tetragonal GaMgN [P4/nmm] / r2SCAN / mean Bader basin volume (Mg) 5.1 Å³ / mean Bader basin volume (Ga) 15.4 Å³ / mean Bader basin volume (N) 17.0 Å³
monoclinic TaTi5C5 [C2/m] / r2SCAN / mean Bader basin volume (Ti) 9.8 Å³ / mean Bader basin volume (Ta) 10.6 Å³ / mean Bader basin volume (C) 12.8 Å³
CsCl-type TmAu [Pm-3m] / r2SCAN / mean Bader basin volume (Tm) 15.4 Å³ / mean Bader basin volume (Au) 28.2 Å³
monoclinic IrRhSr6 [C2/m] / r2SCAN+rVV10 / mean Bader basin volume (Sr) 33.8 Å³ / mean Bader basin volume (Rh) 62.2 Å³ / mean Bader basin volume (Ir) 61.7 Å³
cubic Ba4Se [Pm-3m] / r2SCAN+rVV10 / mean Bader basin volume (Ba) 58.2 Å³ / mean Bader basin volume (Se) 43.4 Å³
Rh5CuZn4 [P4/mmm] / r2SCAN / mean Bader basin volume (Rh) 16.0 Å³ / mean Bader basin volume (Cu) 10.5 Å³ / mean Bader basin volume (Zn) 10.4 Å³
orthorhombic CuNaS2 [Pnnm] / r2SCAN / mean Bader basin volume (Na) 9.3 Å³ / mean Bader basin volume (Cu) 12.4 Å³ / mean Bader basin volume (S) 28.5 Å³
orthorhombic AlGaCa3 [Cmcm] / r2SCAN / mean Bader basin volume (Ca) 17.8 Å³ / mean Bader basin volume (Ga) 43.7 Å³ / mean Bader basin volume (Al) 45.2 Å³
orthorhombic InBaAs [Pnma] / r2SCAN+rVV10 / mean Bader basin volume (Ba) 28.8 Å³ / mean Bader basin volume (In) 28.4 Å³ / mean Bader basin volume (As) 37.7 Å³
tetragonal InNbTa2 [P4/mmm] / r2SCAN / mean Bader basin volume (Ta) 18.6 Å³ / mean Bader basin volume (Nb) 16.6 Å³ / mean Bader basin volume (In) 21.2 Å³
ternary skutterudite Ge3Ir2S3 [R-3] / r2SCAN / mean Bader basin volume (Ge) 15.3 Å³ / mean Bader basin volume (Ir) 19.2 Å³ / mean Bader basin volume (S) 19.8 Å³
tetragonal PdRh2Sc3 [P4/mmm] / r2SCAN / mean Bader basin volume (Sc) 10.4 Å³ / mean Bader basin volume (Rh) 23.6 Å³ / mean Bader basin volume (Pd) 23.7 Å³
monoclinic Pt5Pd7 [C2/m] / r2SCAN / mean Bader basin volume (Pd) 14.3 Å³ / mean Bader basin volume (Pt) 16.4 Å³
monoclinic Rh3Ca3Ge8 [C2/m] / r2SCAN / mean Bader basin volume (Ca) 13.2 Å³ / mean Bader basin volume (Rh) 20.4 Å³ / mean Bader basin volume (Ge) 20.0 Å³
monoclinic AgSr5 [C2/m] / r2SCAN / mean Bader basin volume (Sr) 45.4 Å³ / mean Bader basin volume (Ag) 57.2 Å³
monoclinic AuAg2Te2 [C2/m] / r2SCAN+rVV10 / mean Bader basin volume (Ag) 19.7 Å³ / mean Bader basin volume (Au) 24.7 Å³ / mean Bader basin volume (Te) 28.1 Å³
cubic SnCr4Se8 [F-43m] / r2SCAN / mean Bader basin volume (Cr) 10.9 Å³ / mean Bader basin volume (Sn) 22.5 Å³ / mean Bader basin volume (Se) 29.8 Å³
orthorhombic In3Zr2 [Fdd2] / r2SCAN / mean Bader basin volume (Zr) 18.1 Å³ / mean Bader basin volume (In) 25.0 Å³
monoclinic BiSrLiS3 [P21/m] / r2SCAN / mean Bader basin volume (Li) 3.3 Å³ / mean Bader basin volume (Sr) 19.5 Å³ / mean Bader basin volume (Bi) 21.9 Å³ / mean Bader basin volume (S) 32.7 Å³
Zr6NS [R32] / r2SCAN / mean Bader basin volume (Zr) 21.2 Å³ / mean Bader basin volume (N) 12.5 Å³ / mean Bader basin volume (S) 21.0 Å³
rhombohedral AlMg3Ca2 [R-3m] / r2SCAN / mean Bader basin volume (Ca) 17.2 Å³ / mean Bader basin volume (Mg) 19.6 Å³ / mean Bader basin volume (Al) 51.8 Å³
Pd4PtAu3 [I4/mmm] / r2SCAN / mean Bader basin volume (Pd) 14.8 Å³ / mean Bader basin volume (Pt) 17.0 Å³ / mean Bader basin volume (Au) 17.0 Å³
rhombohedral MgLa4 [R-3m] / r2SCAN / mean Bader basin volume (La) 35.6 Å³ / mean Bader basin volume (Mg) 33.0 Å³
X1 phase Y2SiO5 / r2SCAN / mean Bader basin volume (Y) 12.3 Å³ / mean Bader basin volume (Si) 2.8 Å³ / mean Bader basin volume (O) 14.5 Å³